Calculated properties

tetragonal In5NiPd4 (P4/mmm, No. 123), (110) slab, 4.5-Å-thick slab | LDA | N(E) within ~0.2 eV of E_F: 0.495 states/eV per atom
ScSnTe (P4/nmm), In substituting for Sc, 1 in 8 | LDA | N(E) within ~0.4 eV of E_F: 0.557 states/eV per atom